DFT results

Co1 Se8 Ti4 [C2/m]; r2SCAN; average volume per atom 20.5 Å³ per atom
Al2 Co1 [Fd$\bar{3}$m]; r2SCAN; average volume per atom 13.0 Å³ per atom